Computed values

formula  system  theory  remark  result
amorphous In-Ga-Zn oxide (In:Ga:Zn = 3:2:1)  In atom (bonded to 5 O at 2.10 to 2.24 Å), defect-free, quenched sample 2  r²SCAN  such values missed their lab check, which had only other elements; a learned potential made the glass  ¹¹⁵In quadrupolar coupling constant C_Q 230 MHz; η (EFG) 0.37
amorphous InGaZnO4 (cooled at 3 K/ps)  In atom (bonded to 5 O; 2.83 Å from the defect) at an O vacancy holding one H (charge -1; as H on metal; the missing O was bonded to 2 Ga and 2 Zn; nearest metals Zn at 1.3 Å, Zn at 1.6 Å, Ga at 2.3 Å, In at 2.8 Å and Ga at 3.2 Å)  r²SCAN  such values missed their lab check, which had only other elements; a learned potential made the glass; it may ionize in a larger cell; metals trap two of the electrons, and in HSE06 such forms are almost never as stable as charge +1; the sign means little, as η is near 1  ¹¹⁵In quadrupolar coupling constant C_Q -143 MHz; η (EFG) 0.99
amorphous In-Zn oxide (In:Zn = 1:1)  In atom (bonded to 5 O at 2.13 to 2.31 Å), defect-free, quenched sample 3  LAK on r2SCAN geometries  such values missed their lab check, which had only other elements; a learned potential made the glass  ¹¹⁵In quadrupolar coupling constant C_Q 135 MHz
amorphous In-Ga-Zn-O (In:Ga:Zn = 5:1:6)  In atom (bonded to 5 O at 2.09 to 2.54 Å), pristine, quenched model 1  HSE06 on r2SCAN geometries  such values missed their lab check, which had only other elements; a learned potential made the glass  ¹¹⁵In quadrupolar coupling constant C_Q 295 MHz
amorphous In-Ga-Zn-O (In:Ga:Zn = 10:1:1)  In atom (bonded to 6 O at 2.11 to 2.32 Å), pristine, quenched model 2  HSE06 on r2SCAN geometries  such values missed their lab check, which had only other elements; a learned potential made the glass; the sign means little, as η is near 1  ¹¹⁵In quadrupolar coupling constant C_Q -162 MHz
amorphous In-Ga-Zn-O (In:Ga:Zn = 3:1:2)  In atom (bonded to 6 O at 2.08 to 2.36 Å), pristine, quenched model 5  r2SCAN with semicore states  such values missed their lab check, which had only other elements; a learned potential made the glass  ¹¹⁵In quadrupolar coupling constant C_Q -172 MHz
amorphous In-Ga-Zn-O (In:Ga:Zn = 4:2:3)  In atom (bonded to 6 O; 3.95 Å from the defect) at interstitial H (charge +1; as a hydroxyl; nearest metals In at 2.6 Å, In at 2.6 Å, In at 2.7 Å, Ga at 2.8 Å and In at 3.0 Å)  LAK on r2SCAN geometries  such values missed their lab check, which had only other elements; a learned potential made the glass  ¹¹⁵In quadrupolar coupling constant C_Q -168 MHz
amorphous oxide of In and Ga in the atomic ratio 3:1  In atom (bonded to 6 O at 2.05 to 2.44 Å), pristine, quenched model 1  r²SCAN  such values missed their lab check, which had only other elements; a learned potential made the glass  ¹¹⁵In quadrupolar coupling constant C_Q -292 MHz; η (EFG) 0.41